Computed values

When NiIrO4 (space group P2/c) is calculated with HSE06, the calculated E<sub>g</sub> (direct) is 1.25 eV.
We ran r2SCAN on InMgNa<sub>2</sub>F<sub>7</sub> (space group Pnma) and found that its calculated E<sub>g</sub> (direct) is 6.00 eV.